Computed values

fluorinated rutile SnO₂(110) surface with F coverage of 9.3 nm⁻², ligand transfer F* + AlCl2(CH3) → Cl* + AlFCl(CH3), which hands Cl to a top Sn atom (originally bonded to 5 O and 1 F), A = 1.29 nm² per surface cell
functional: r2SCAN+rVV10
remark: sensitive to the slab's thickness; the product has a lower form
Cl-Sn distance of the newly formed bond in the product: 2.31 Å